Computed values

MACE-MPA-0 (machine-learned potential) predicts that Hf<sub>3</sub>IrAl<sub>3</sub>Si<sub>2</sub> (P-62m) has a shear modulus (Hill average) of 77.72 GPa, a Young's modulus (Hill average) of 199.4 GPa, an elastic constant C11 of 226.1 GPa, an elastic constant C12 of 99.50 GPa, an elastic constant C13 of 120.5 GPa and an elastic constant C33 of 252.5 GPa.

PET-MAD-S 1.6 (machine-learned potential) gives Mg<sub>3</sub>Zr<sub>2</sub>TiPd<sub>6</sub> (Immm) a shear modulus (Hill average) of 25.97 GPa, a Young's modulus (Hill average) of 72.29 GPa, a highest zone-centre vibration of the computed cell of 281.1 cm⁻¹, an energy of mixing from MgZrPd2 and MgTiPd2 in the Fm-3m structure of 0.216 meV/atom, a Poisson's ratio (Hill average) of 0.392 and a longitudinal speed of sound in a polycrystal of 4.340 km/s.

SevenNet-l3i5 (machine-learned potential) gives Ba2Sc2Si2O (I4/mmm) a shear modulus (Hill average) of 20.59 GPa, a Young's modulus (Hill average) of 51.43 GPa, an elastic constant C11 of 77.92 GPa, an elastic constant C12 of 49.83 GPa, an elastic constant C13 of 20.34 GPa and an elastic constant C33 of 29.03 GPa.

PET-OMat-S+D3(BJ) (machine-learned potential) gives KCd<sub>2</sub>AlS<sub>4</sub> (I-42m) a shear modulus (Hill average) of 14.41 GPa, a Young's modulus (Hill average) of 38.72 GPa, an elastic constant C11 of 97.57 GPa, an elastic constant C12 of 52.44 GPa, an elastic constant C13 of 35.38 GPa and an elastic constant C33 of 30.61 GPa.

MACE-MPA-0 (machine-learned potential) predicts that WRu4Al3 (I4/mmm) has a shear modulus (Hill average) of 135.8 GPa, a Young's modulus (Hill average) of 348.2 GPa, an elastic constant C11 of 467.9 GPa, an elastic constant C12 of 179.3 GPa, an elastic constant C13 of 166.9 GPa and an elastic constant C33 of 435.6 GPa.

PET-OMAD-S (machine-learned potential) predicts that Sc<sub>4</sub>NiPt<sub>3</sub>Sb<sub>4</sub> (P-43m) has a shear modulus (Hill average) of 56.34 GPa, a Young's modulus (Hill average) of 145.2 GPa, a highest zone-centre vibration of the computed cell of 258.0 cm⁻¹, an energy of mixing from ScPtSb and ScNiSb in the F-43m structure of 5.873 meV/atom, a Poisson's ratio (Hill average) of 0.289 and a longitudinal speed of sound in a polycrystal of 4.615 km/s.

PET-OMat-S (machine-learned potential) predicts that Be<sub>2</sub>PbS<sub>3</sub> (P-3m1) has a shear modulus (Hill average) of 31.65 GPa, a Young's modulus (Hill average) of 83.95 GPa, an elastic constant C11 of 115.2 GPa, an elastic constant C12 of 55.61 GPa, an elastic constant C13 of 59.73 GPa and an elastic constant C33 of 150.7 GPa.

MACE-MPA-0 (machine-learned potential) gives K2BeO2 (I4/mmm) a shear modulus (Hill average) of 11.59 GPa, a Young's modulus (Hill average) of 30.96 GPa, an elastic constant C11 of 50.05 GPa, an elastic constant C12 of 20.32 GPa, an elastic constant C13 of 18.29 GPa and an elastic constant C33 of 71.09 GPa.

PET-OMat-S (machine-learned potential) predicts that Al<sub>4</sub>SnSiS<sub>2</sub> (I-4) has a shear modulus (Hill average) of 29.66 GPa, a Young's modulus (Hill average) of 75.55 GPa, an elastic constant C11 of 81.03 GPa, an elastic constant C12 of 46.01 GPa, an elastic constant C13 of 40.33 GPa and an elastic constant C33 of 85.46 GPa.

MACE-MPA-0 (machine-learned potential) gives Nb2VMn3Al6 (Imm2) a shear modulus (Hill average) of 43.20 GPa, a Young's modulus (Hill average) of 117.9 GPa, a highest zone-centre vibration of the computed cell of 404.1 cm⁻¹, an energy of mixing from VMnAl2 and NbMnAl2 in the F-43m structure of -8.436 meV/atom, a Poisson's ratio (Hill average) of 0.364 and a longitudinal speed of sound in a polycrystal of 5.977 km/s.

SevenNet-0 (machine-learned potential) gives Al<sub>2</sub>Ga<sub>2</sub>Sb<sub>3</sub>As (P3m1) a shear modulus (Hill average) of 18.78 GPa, a Young's modulus (Hill average) of 49.80 GPa, an elastic constant C11 of 71.92 GPa, an elastic constant C12 of 36.17 GPa, an elastic constant C13 of 32.15 GPa and an elastic constant C33 of 85.49 GPa.

MACE-MPA-0 (machine-learned potential) gives Ba2SrHf3O9 (P-3m1) a shear modulus (Hill average) of 97.21 GPa, a Young's modulus (Hill average) of 242.8 GPa, a Poisson's ratio (Hill average) of 0.249, a longitudinal speed of sound in a polycrystal of 6.077 km/s, a transverse speed of sound in a polycrystal of 3.514 km/s and an elastic Debye temperature of 474.6 K.